formula & space group & functional & volume [Å^3/atom] \\
\hline
ZrTiO₃ & C2, no. 5 & r2SCAN+U & 12.1 \\